Simulation summary

Within DFT-r2SCAN, Mg substituting for Co at the coincidence interface of Si-terminated CoSi2(111) with β-Si3N4(0001) (one solute atom per 0.49 nm², matched at 4:1 surface cells, rotated by 0°, Si3N4 strained by -1.2% and -1.2%) (remark: not checked against measurements; an idealized interface, with no sites tried inside the Si3N4; depends on the coverage, as the cell is narrow; the fracture surfaces are metastable) is found to have a free-surface segregation energy from its most stable form, off the lattice sites beside an empty Co site, in bulk CoSi2 (negative if bound) (solute on the CoSi2 fracture surface) of -2.63 eV.